In3Se4 in R-3m, No. 166, magnesium dopant on an indium site (3-fold site), 1 of 12 replaced
functional: DFT (r2SCAN)
D(E) averaged from about 0.4 eV below to about 0.4 eV above E_F: 0.129 states/eV per atom

Y3PdNiCuAl3 in P3, No. 143, neutral nickel self-interstitial, vs. pure elements, 27 atoms/cell
functional: OFR2
remark: doubtful: it includes the strain energy of another functional's geometry
E_f: 1.0 eV